single Ni adatom on the Cu(100) surface / DFT (PBEsol) (remark: the same calculation in r2SCAN+rVV10 missed its lab check on metal adatoms) / adatom binding energy relative to the free atom (negative = bound) -4.091 eV